GGA-PBEsol predicts that MgZn₅O₆ (space group P31m, No. 157) has a bulk modulus B of 141 GPa.
PET-MAD-S 1.6 (machine-learned potential) gives Cs₂PbF₆ (space group P3̄m1, No. 164) a bulk modulus B of 22 GPa.
HSE predicts that SrCaCd (space group P4/nmm, No. 129) has a bulk modulus B of 20 GPa.
GGA-PBEsol predicts that Rb6H4IBr (space group C2/m) has a bulk modulus B of 11 GPa.